Simulation summary

Formula	Case	Theory	Remark	ε(+1/-1) − E_VBM, 4H-SiC [eV]
H atom in an interstitial position near the boundary between nitrided SiO₂ and 4H-SiC polar faces	4.9 Å into the 4H-SiC from interface 1, the Si face, (0001), of 4H-SiC against nitrided SiO2, bonded to 1 C + 1 Si at charge +1, bonded to 4 Si at charge -1	HISS	one site in one model; its depth differs with its charge; the same calculation in HSE06 missed its lab check	2.13